DFT results

We ran r²SCAN on HfSn3S7Se (space group R3m, #160) and found that its a is 7.461 Å and its c is 18.01 Å.

We ran r²SCAN on the (110) surface of AuCuSn3 (space group P-1, #2) (film 7.6 angstroms in thickness) and found that its workfunction is 4.20 eV.

When Ga2B5P6Sb (space group R3m) is calculated with r²SCAN, the a is 3.463 Å and the c is 60.25 Å.

When boron on the zinc site in PbZn3S4 (space group P-43m) (1/12 substitution) is calculated with PBEsol, the substitution energy is 2.73 eV.

When cupric tungstate (space group P2_1/c, #14) is calculated with r²SCAN (remark: not the ground state), the a is 5.367 Å, the unit-cell edge length b is 4.641 Å and the c is 5.605 Å.

We ran PBEsol on a Si-for-Au substitution (Si_Au) in NbAu2 (space group P6/mmm, #191) (1 of 18 replaced) (remark: doubtful) and found that its substitution energy is 0.54 eV.

When the (100) surface of Nb5W4 (space group I4/mmm, #139) (film 9.7 angstroms in thickness) is calculated with r²SCAN, the surface energy γ is 3.80 J m⁻².

We ran rVV10 on Mn2CoO6 (space group C2/m, #12) (remark: not the ground state) and found that its atomic volume is 10.5 A^3/atom.

When the (110) surface of RhCoAl2 (space group Fm-3m, #225) (film 16.4 angstroms in thickness) is calculated with WC, the near-Fermi-level density of states (DOS, window half-width ≈ 0.2 eV) is 0.399 states/eV per atom.

We ran r²SCAN on a (001)-oriented slab of CmAs (~12 Å thick) and found that its near-Fermi-level density of states (DOS, window half-width ≈ 0.2 eV) is 0.089 states/eV per atom, its spin polarisation of the electronic states near the Fermi level is 82.36 % and its maximum site-projected spin moment is 6.588 μ_B.

When a (010)-oriented slab of NbW2Mo (about 9 Å thick, orientation given in the ordered crystal's axes, with tantalum in place of the outermost molybdenum) is calculated with HSE06, the near-Fermi-level density of states (DOS, window half-width ≈ 0.2 eV) is 0.492 states/eV per atom.

We ran r2SCAN+rVV10 on a Fe-for-Cu substitution (Fe_Cu) in wurtzite-stannite copper zinc silicon selenide (1 of 8 replaced) and found that its total spin magnetic moment of the cell is 3 μ_B and its maximum site-projected spin moment is 2.693 μ_B.

When the (001) surface of UPt (space group Cmcm, #63) (film 9.9 angstroms in thickness) is calculated with BEEF-vdW, the workfunction is 3.87 eV.

When a K-for-Ca substitution (K_Ca) (site 1 of 2) in Ca2RuAgO6 (space group R3, #146) (1 of 14 replaced) is calculated with PBEsol (remark: doubtful: it includes the strain energy of another functional's geometry), the substitution energy is 4.00 eV.

We ran HSE06 on the (110) surface of WCo2Al (space group P4/mmm) (5.7 Å film) and found that its theoretical electronic band gap is 0.00 eV.

We ran TASK on ordered FrBr0.8I0.2 (space group Immm, #71) (remark: doubtful) and found that its hole effective mass (harmonic mean over directions) is 1.594 mₑ.

We ran r²SCAN on a neutral Mn vacancy in Tl2MnSnTe4 (space group I-42m) (32-atom cell) (remark: not the ground state) and found that its average outward movement of the atoms coordinating the defect site is 0.222 Å and its largest displacement of a host atom is 0.431 Å.

We ran r2SCAN+rVV10 on the (110) surface of RbNa4I5 (space group C2/m) (8.8 Å film) and found that its EA is 2.06 eV.

We ran HISS on a neutral interstitial O atom (O_i) in LiPdH (space group P4/mmm, #123) (48-atom simulation cell) and found that its near-Fermi-level density of states (DOS, window half-width ≈ 0.4 eV) is 0.110 states/eV per atom.

When the (10-10) surface of Fe5Si (space group P-3m1, #164) (film 10.2 angstroms in thickness) is calculated with PBEsol, the surface energy γ is 3.03 J m⁻².

When a (100) film of BaMnCoP2 (about 8 Å thick, with Cu for the outermost Mn) is calculated with PBEsol, the magnetic moment per atom is 0.08 μB per atom.

We ran PBEsol on the (100) surface of Co3PtPd2 (space group C2/m, #12) (film 5.5 angstroms in thickness) and found that its workfunction is 4.88 eV.

We ran MACE-MPA-0 (machine-learned potential) on the (110) surface of cobalt phosphosulphide (space group Pmn2_1, #31) (film 13.3 angstroms in thickness) and found that its surface energy γ is 0.83 J m⁻².

We ran r²SCAN on the (100) surface of RhGa3 (space group P4_2/mnm, #136) (film 9.7 angstroms in thickness) and found that its near-Fermi-level density of states (DOS, window half-width ≈ 0.2 eV) is 0.402 states/eV per atom.

We ran rVV10 on a neutral Mn vacancy defect (Vac_Mn) in TiMnTe4 (space group P-3m1, #164) (24-atom simulation cell) and found that its near-Fermi-level density of states (DOS, window half-width ≈ 0.4 eV) is 0.648 states/eV per atom, its spin polarisation of the electronic states near the Fermi level is 3.32 %, its total spin magnetic moment of the cell is 6.924 μ_B and its maximum site-projected spin moment is 2.837 μ_B.

We ran LDA on CaAs (space group P-62m, #189) and found that its near-Fermi-level density of states (DOS, window half-width ≈ 0.4 eV) is 0.143 states/eV per atom.

We ran HSE06+D3(BJ) on TeAsCl (space group P3m1, #156) and found that its theoretical direct band gap is 1.658 eV and its hole effective mass (harmonic mean over directions) is 0.783 mₑ.

We ran PBEsol on the (010) surface of V9W (space group P2_1/m, #11) (film 4.2 angstroms in thickness) and found that its near-Fermi-level density of states (DOS, window half-width ≈ 0.2 eV) is 1.644 states/eV per atom.

We ran HSE06 on a Ta-for-U substitution (Ta_U) in UAgCu4 (space group F-43m, #216) (1 of 4 replaced) (remark: not the ground state; doubtful: the cells may be in different spin or electronic states, so their differences needn't come from the stated change) and found that its near-Fermi-level density of states (DOS, window half-width ≈ 0.4 eV) is 0.358 states/eV per atom and its spin polarisation of the electronic states near the Fermi level is 4.43 %.

We ran HSE06 on an O-for-B substitution (O_B) (9-fold site) in Ta3B4 (space group Immm, #71) (1 of 20 replaced) (remark: doubtful: it includes the strain energy of another functional's geometry) and found that its substitution energy is 0.15 eV.

When the (100) surface of NbCoP (space group Pnma, #62) (film 6.1 angstroms in thickness) is calculated with PBEsol, the workfunction is 4.74 eV.

When SrZnGa2Sn (space group Imm2, #44) is calculated with optB88-vdW, the near-Fermi-level density of states (DOS, window half-width ≈ 0.4 eV) is 0.240 states/eV per atom.